According to optB88-vdW, a Co substitutional in bcc tantalum (1 in 32) (remark: doubtful: it includes the strain energy of another functional's geometry) has a substitution energy of -0.04 eV.
At the EAM (force field) level, Mo2WPt6Cu2Ni in Amm2 shows a transverse speed of sound in a polycrystal of 1.628 km/s and an elastic Debye temperature of 225.2 K.
At the r2SCAN meta-GGA level, Ca replacing Ti in NiAs-type titanium monoselenide (1 in 18) shows a lattice constant a of 3.489 Å, a lattice constant c of 6.727 Å, a mean distance from the doped site to its 6 nearest neighbours of 2.744 Å and a change in volume per atom of 3.333 %.
At the HSE06 hybrid DFT level, Ta4NbW(110) in P4/mmm (4.6 Å film) shows a calculated band gap of 0.00 eV.
At the MACE-MPA-0 (machine-learned potential) level, Cu4In2SnSb in Pm shows a shear modulus (Hill average) of 15.84 GPa, a Young's modulus (Hill average) of 44.15 GPa, a highest zone-centre vibration of the computed cell of 167.8 cm⁻¹, an energy of mixing from Cu2InSn and Cu2InSb in the Pmc21 structure of -0.473 meV/atom, a Poisson's ratio (Hill average) of 0.394 and a longitudinal speed of sound in a polycrystal of 3.349 km/s.
According to HISS, a neutral vanadium antisite on the Ir site in V7Ir in I4/mmm (32-atom cell) has a density of states within about 0.4 eV of the Fermi level of 0.875 states/eV per atom.
At the SevenNet-l3i5 (machine-learned potential) level, Fe2Pt2PdNi(010) in Cm (7.6 Å film) shows a surface energy of 1.79 J/m².
According to rev-vdW-DF2, Ca2Pd2Bi(100) in P4/mbm (11.6 Å film) has a calculated band gap of 0.00 eV.
At the HSE06 hybrid DFT level, SrHfP2(11-20) in R3m (11.5 Å film) shows a calculated smallest direct gap of 0.618 eV.
At the r2SCAN meta-GGA level, Mn replacing Ti in TiTa2Nb5C4 in P3m1 (1 in 4) shows a density of states within about 0.4 eV of the Fermi level of 0.431 states/eV per atom, a spin polarisation near the Fermi level of 0.31 %, a net spin moment of the cell of 1.606 μB and a largest spin moment on one atom of 3.063 μB.
At the r2SCAN meta-GGA level, Y4SeS2(11-20) in R-3m (7.7 Å film) shows a density of states within about 0.2 eV of the Fermi level of 0.693 states/eV per atom.
At the DFT (PBEsol) level, La replacing Ra in RaAs3 in C2/m (1 in 8) (remark: doubtful: the cell isn't fully relaxed) shows a density of states within about 0.4 eV of the Fermi level of 0.222 states/eV per atom.
At the r2SCAN+rVV10 level, CsTlTeSe2(010) in C2/m (10.7 Å film) shows a surface energy of 0.25 J/m².
According to rev-vdW-DF2, Ca2GaAl in Cmcm has a density of states within about 0.4 eV of the Fermi level of 0.611 states/eV per atom.
According to HSE03, a neutral Ag antisite on the Ga site (site 2 of 3) in Mg2AgGa8 in P4/mmm (33-atom cell) has a density of states within about 0.4 eV of the Fermi level of 0.320 states/eV per atom.
At the DFT (PBEsol) level, the (001) surface of Ca3InN3 in Cmcm (5.0 Å film) shows an electron affinity of 3.02 eV.